Calculated properties

Formula & Case & Functional & Remark & Mean Br-Mo ICOHP for added Br bonded to 3 Mo [eV] & Mean Br-Mo bond order (ICOBI) for added Br bonded to 3 Mo \\
\hline
Mo(110) + 10.7 Br/nm² (adsorbed on the bare surface) & 0.84 nm² supercell & r²SCAN+rVV10 & from a provisional projection & -2.24 & 0.35 \\